Calculated properties

compound	symmetry	functional	formation energy per atom [eV per atom]
AuLa₅Te₄	I4/m, No. 87	r2SCAN+rVV10	-1.6
PdPtSi2	Pmc21	r2SCAN	-0.6